DFT results

* Si(110) surface covered with SiO<sub>2</sub>, Si dangling bond (backed by three Si, a centre of the Pb family) near the interface, 0.7 Å into the Si from interface 2, total charge 0, reaction: Si• + H2O → Si-OH + H: r²SCAN+rVV10 (remark: one path at one site in one model; the bonds that change differ from those named; the released atom ends up bonded, not free; not checked against measurements) saddle-point energy relative to the neutral dangling bond and H<sub>2</sub>O at infinite separation 0.85 eV
* pair of neutral Rh and Pt atoms in vacuum, energy: CM frame, scattering: classical, potential: repulsive part, state: lowest found: scalar-relativistic PBE0 (remark: not checked against measurements) σ<sub>m</sub> at 100 eV 5.07 Å², σ<sub>m</sub> at 300 eV 3.39 Å², σ<sub>m</sub> at 1000 eV 2.03 Å², σ<sub>m</sub> at 3000 eV 1.15 Å²
* bare Ir(111), surface Ir atom (bonded to 9 Ir, and to Cl of the adsorbate; level with the adsorbate-free surface's top heavy atom; one of 3 alike) beside reacted SiMe3Cl (split into C3H9Si (on Ir) and Cl (on Ir)), coverage 0.98 per nm²: r²SCAN on r²SCAN+rVV10 geometries (remark: other products may be lower) Bader charge on Ir in the ground state 0.04 e, Ir Bader charge (core-hole state, incl. hole charge) -0.11 e
* a single Ru adatom on W(110) with Cr in a quarter of its top layer: GGA-PBEsol (remark: the added element's arrangement is assumed) shortest adatom–W bond length at the saddle point of the hop with the lowest activation energy 2.33 Å, elevation above the unadsorbed surface's outermost atom at the activated state of the easiest hop 1.84 Å, Bader charge at the saddle point for the most favorable hop -0.51 e, Hirshfeld spin moment (absolute value) of the diffusing adatom at the top of the lowest hopping barrier 0.00 μ_B
* 3C-SiC (F-43m) containing 1.8×10²¹ cm⁻³ of substitutional Sb_Si (3.7% of the Si sublattice), non-SOC calculation, ordered array of neutral impurities, host at its undoped r2SCAN lattice constants: LAK on r²SCAN geometries (remark: the same calculation in HSE06 missed its lab check) rigid-band conductivity effective mass of the pure host at the same free-electron density 0.388 m_e, unscreened Drude plasma frequency of the pure host with equivalent rigid-band electron doping 2.52 eV
* gas-phase dissociative ionization e⁻ + SiHMeCl → SiHCl + CH3⁺ + 2 e⁻: PBE0-D3(BJ)//ωB97X-D3(BJ) (remark: not checked against measurements) thermochemical onset at 0 K 12.60 eV
* uncovered (0001) face of ruthenium, F atom (bonded to C, and to Ru of the surface) of intact adsorbed CH3F, adsorbate coverage of 0.99 per nm²: r²SCAN on r²SCAN+rVV10 geometries Bader charge on F in the ground state -0.68 e, F Bader charge (core-hole state, incl. hole charge) -0.02 e, adsorbate Bader electron gain in the core-hole state (overstates charge transfer) 0.35
* a-In-Ga-Zn-O (In:Ga:Zn = 5:1:6) containing an O_i defect, at a site where it rests at charge 0 as a peroxide ion, with O bonded to In at 2.17 Å, Zn at 2.21 Å, In at 2.55 Å, and O bonded to In at 2.13 Å, In at 2.38 Å, In at 2.41 Å, Fermi level at the conduction band minimum, against ½O2: HSE06 (relaxed in HSE06) (remark: a learned potential made the glass; not checked against measurements, and a related check on crystals missed; one site in one model) E<sub>f</sub> (q = 0) 0.51 eV, E<sub>f</sub> (q = -1) 0.21 eV, E<sub>f</sub> (q = -2) -0.55 eV
* Mo [Im-3m, no. 229], interstitial boron diffusion: PBEsol + harmonic transition-state theory on rescaled r²SCAN geometries and vibrations (remark: the same calculation in r2SCAN missed its lab check on diffusivities) log₁₀ D (D in m²/s) at 100 °C -23.1, log₁₀ D (D in m²/s) at 400 °C -15.8, log₁₀ D (D in m²/s) at 800 °C -12.3, apparent activation energy of the diffusion coefficient at 400 °C 1.23 eV, base-10 logarithm of the Arrhenius prefactor for diffusion in m²/s at 400 °C -6.6
* gas-phase ion-pair formation e⁻ + IrCp(CO)(PMe3) → IrCp(PMe3)⁻ + CO⁺ + e⁻: ωB97M-V//ωB97X-D3(BJ) (remark: not checked against measurements) thermochemical onset at 0 K 16.54 eV
* corundum-type Ga<sub>2</sub>O<sub>3</sub>, hydrogen replacing oxygen, [defect] = 1×10²⁰ cm⁻³, q = +1, ignoring scattering from mobile carriers: r²SCAN + T-matrix and Boltzmann transport (remark: this method missed its lab check on dopants that give free carriers) mean rate of pure mass-difference scattering of phonons by defects at 1.5 THz 0.0094 ns⁻¹, mean rate of pure mass-difference scattering of phonons by defects at 2 THz 0.028 ns⁻¹, mean rate of pure mass-difference scattering of phonons by defects at 3 THz 0.12 ns⁻¹, mean rate of pure mass-difference scattering of phonons by defects at 4 THz 0.30 ns⁻¹, mean rate of pure mass-difference scattering of phonons by defects at 6 THz 0.23 ns⁻¹, mean rate of pure mass-difference scattering of phonons by defects at 8 THz 1.1 ns⁻¹
* substitutional Cl on Si sites at the (011) twin boundary of MnP-type NiSi, 1 solute atom per 0.66 nm²: RPBE (remark: not checked against measurements) Rice-Wang change in cleavage work per impurity atom (negative when embrittling), impurity at its minimum-energy site on either cleaved surface -3.84 eV
* Ge [Fd-3m], under a constant hydrostatic pressure of 4 GPa, in tension along [100], other stresses relaxed, stress and strain counted from the hydrostatic state: r2SCAN meta-GGA strain enthalpy at 15% tensile strain 164.3 meV per atom, strain enthalpy at 17.5% tensile strain 218.1 meV per atom, strain enthalpy at 20% tensile strain 276.1 meV per atom, strain enthalpy at 22.5% tensile strain 337.5 meV per atom, strain enthalpy at 25% tensile strain 400.6 meV per atom, strain enthalpy at 27.5% tensile strain 462.3 meV per atom
* dissociative ionization of gaseous SeI<sub>2</sub> into SeI + I⁺ + 2 e⁻ by electron impact: PBE0-D3(BJ)//ωB97X-D3(BJ) (remark: not checked against measurements) thermochemical onset at 0 K 11.93 eV
* Sb-substituted InGaZnO<sub>4</sub> (R3m, 25% of the Zn sublattice, 3.1×10²¹ cm⁻³), host crystal with unmixed Ga and Zn layers at its undoped r2SCAN lattice constants, regularly spaced neutral dopants on sites with mirror symmetry only, without spin-orbit effects: HSE06 on r²SCAN geometries (remark: not checked against measurements; one dopant per cell can't show mixed charge states) number of delocalised electrons contributed per dopant 1
* gas-phase reaction Si(NEt2)(OMe)3 → Si(NHEt)(OMe)3 + C2H4: ωB97M-V//PBE0-D3(BJ) (remark: not checked against measurements) ΔrH(298 K) 74.1 kJ/mol, ΔG (298 K, 1 bar) 23 kJ/mol, ΔG (500 K, 1 bar) -13 kJ/mol, ΔG (700 K, 1 bar) -47 kJ/mol
* O<sub>2</sub>-on-S defect in unsupported monolayer GaS: r²SCAN+rVV10 + SOC (remark: such values missed their lab check) (0/-) charge transition level above the VBM 3.04 eV, (0/-) charge transition level below the CBM -0.24 eV, defect level ε(0/-1) with respect to the vacuum level -3.45 eV
* Hf<sub>0.5</sub>Zr<sub>0.5</sub>O<sub>2</sub>:Y (Pca2₁, 6.25% cation-site substitution, 1.56% of O sites vacant for charge balance), Hf<sub>15</sub>Zr<sub>15</sub>Y<sub>2</sub>O<sub>63</sub> SQS (one configuration), (001) film strained biaxially by -1%, collective polarization reversal, o-t-o path: r²SCAN+rVV10 mean anion shift relative to the cation sublattice 0.544 Å, effective charge per anion over the polarization reversal path -2.00 e
* Al2Ca [Fd-3m], Al on Ca's site: PBEsol + dilute-defect thermodynamics (remark: not checked against measurements) effective energy of formation of the defect at low temperature, stoichiometric crystal 1.32 eV
* Si-rich a-SiN:H with 13 at.% H (Si<sub>52</sub>N<sub>56</sub>H<sub>16</sub> model), reaction Si-Si + H2O → Si-OH + H-Si of one molecule with one Si-Si bond, single site chosen for a low-energy TS: bond length 2.26 Å, Si under attack bound to 3 N and 1 Si, departing Si bound to 3 N and 1 Si with angles of 96°, 109° and 122° to that bond: rev-vdW-DF2 on r²SCAN+rVV10 geometries (remark: not checked against measurements; the glass is a bond-switching model) pre-reactive complex energy relative to the separated reactants (free molecule and empty glass) -0.54 eV
* tetragonal P42/nmc Hf<sub>0.5</sub>Zr<sub>0.5</sub>O<sub>2</sub> co-doped with Nb on 12.5% of cation sites and N on 6.25% of anion sites, zero pressure, one Hf<sub>14</sub>Zr<sub>14</sub>Nb<sub>4</sub>O<sub>60</sub>N<sub>4</sub> SQS: r²SCAN+rVV10 (remark: not checked against measurements) B<sub>H</sub> 183 GPa, Hill shear modulus, G<sub>H</sub> 44 GPa
* gaseous MoCl5(NMe3), name: pentachloro(trimethylamine)molybdenum: ωB97X-D3(BJ) min. Mo-Cl distance (centre to ligand) 2.236 Å, longest Mo–Cl distance from the central atom to a ligand 2.315 Å, d(Mo–N) 2.417 Å, smallest angle subtended at molybdenum by two bonded chlorine atoms 87 °, largest Cl–Mo–Cl bond angle 178 °, smallest Cl–Mo–N valence angle 83 °
* methylated a-SiO<sub>2</sub> slab modeling SiOCH, bearing 2.8 Si-CH<sub>3</sub> groups and 1.4 OH groups per nm², reaction benzaldehyde → C7H6O(CH3)* (in which the surface's Si-C bond parts, with what it took from the surface in brackets), lateral cell area: 1.45 nm²: HSE06-D3(BJ)//r²SCAN+rVV10 (remark: r2SCAN+rVV10 missed its lab check on barriers; one patch of a glass that a learned potential made; the slab may have a lower form) E<sub>TS</sub> relative to the separated reactants 2.19 eV
* a (110) superlattice of perovskite SrTiO3 and LaAlO3, 1 and 1 cation planes in turn, stress-free, space group Pmma, pseudocubic axes a ≤ b, single domain at 0 K and fixed strain: DFT-LDA (remark: the same calculation in r2SCAN+rVV10 missed its lab check; its symmetry isn't settled; omits the quantum motion that keeps real SrTiO3 non-polar) mean static relative permittivity 39.0, static dielectric constant along the stacking direction 48.1, static dielectric constant along a 36.0, static permittivity ε<sub>b</sub> 36.0, c-axis static dielectric constant 45.1
* pristine (-111) facet of m-ZrO<sub>2</sub>, surface O atom (bonded to 2 Zr, and to Si of the adsorbate; 0.1 Å above the adsorbate-free surface's top heavy atom) beside reacted Si2H6 (split into SiH3 (on O) and SiH3 (on Zr)), adsorbate coverage of 0.75 per nm²: PBEsol ΔSCF on r²SCAN+rVV10 geometries (remark: its lab check passed, but had no case like this; other products may be lower) oxygen 1s ionisation energy referred to the adsorbate-free surface's vacuum level after calibration against a single measured line 536.10 eV, O 1s core-level shift with respect to the substrate line 0.77 eV
* N occupying the oxygen site in amorphous 3:1:1 In-Ga-Zn oxide, O site originally coordinated by two Zn at 1.91 and 1.94 Å and one In at 2.10 Å: DD-PBE0 (remark: a learned potential made the glass; not checked against measurements, and a related check on crystals missed; a single hole may be bound too weakly; one site in one model; may include the glass's own relaxation; includes a lasting rearrangement of the glass) (+/0) charge transition level below the CBM 1.41 eV, (+/0) charge transition level above the VBM 1.59 eV
* Ca-substituted m-phase HfO<sub>2</sub> (P21/c) with a Ca cation fraction of 6.25% and a compensating O-vacancy fraction of 3.12%, epitaxially strained to the (001) plane of the polar phase at +2% biaxial strain, in its own lowest-energy orientation, single Hf<sub>30</sub>Ca<sub>2</sub>O<sub>62</sub> SQS: r²SCAN+rVV10 (remark: not checked against measurements) shortest cell edge in the pseudocubic setting 5.123 Å, second-longest pseudocubic lattice parameter 5.136 Å, longest pseudocubic lattice parameter 5.346 Å
* one Zr atom on free-standing monolayer 1H-WS2 with a vacancy of one W and three of its S neighbours (cut from the upper face), where it lands from above, in a periodic sheet of 77 atoms: r²SCAN+rVV10 highest occupied molecular orbital (HOMO) energy with respect to the vacuum on the atom's side of the sheet -5.81 eV, E<sub>LUMO</sub> − E<sub>vac</sub> (atom side) -5.57 eV
* CH3N(C)CH2C(CH2)O adsorbed on Ni(111): RPBE//rev-vdW-DF2 (remark: the same calculation in rev-vdW-DF2 missed its lab check) formation energy referenced to gas-phase CH<sub>4</sub>, NH<sub>3</sub>, H<sub>2</sub>O and H<sub>2</sub> 7.59 eV
* zinc-blende Si<sub>0.5</sub>Ge<sub>0.5</sub> [F-43m, no. 216], silicon self-interstitial, chemically ordered alloy, total spin moment of 1 μ_B in the +1 charge state and 0 μ_B in the 0 charge state: HSE06 hybrid DFT (remark: one charge is never the lowest (negative U); one vibration describes it poorly; such barriers missed their lab check, and real ones can be far lower) electron capture barrier from Marcus theory (initial charge state +1) 0.30 eV, hole capture barrier E<sub>b</sub> (classical, CCD, initial charge state q = 0) 0.05 eV, Marcus barrier for valence-band hole capture by the 0 charge state 0.04 eV
* H/Si(100)-(2×1) with one H at each end of every dimer, reaction Si-H* + SiH3(NSi2H6) → Si-SiH3* + disilazane (ligand exchange on a hydrogen-ended surface), periodic cell with a 1.18 nm² cross section: r²SCAN+rVV10 TS bond length of the new H-N bond 1.06 Å, Si-Si distance at the transition state (a bond that the reaction forms) 3.06 Å, TS bond length of the scissile Si-H bond 2.32 Å, TS bond length of the scissile Si-N bond 1.87 Å
* InGaZnO<sub>4</sub> in the amorphous phase, O atom (bonded to 2 Ga and 1 Zn; 3.92 Å from the defect) at an O vacancy (charge 0; the missing O was bonded to 1 Ga and 3 Zn; nearest metals Zn at 1.7 Å, Zn at 1.8 Å, Ga at 1.8 Å, Zn at 2.6 Å and In at 3.4 Å): r2SCAN meta-GGA (remark: not checked against measurements; a learned potential made the glass; with the core hole its sign may differ) initial-state contribution to the O 1s binding energy shift from the average over O atoms in the defect-free film 0.08 eV, O 1s binding energy shift in the initial-state approximation, relative to the same atom without the defect -0.02 eV